Simulation summary

Within r2SCAN, the Σ97 (940)[001] symmetric tilt grain boundary in fcc Al is found to have a nearest-neighbour Al–Al spacing (minimum) of 2.50 Å. the Σ19 (331)[1-10] symmetric tilt grain boundary in CsCl-type RhAl was studied in r2SCAN, where its nearest-neighbour Al–Al spacing (minimum) equals 2.69 Å, its nearest-neighbour Al–Rh spacing (minimum) equals 2.35 Å and its nearest-neighbour Rh–Rh spacing (minimum) equals 2.75 Å.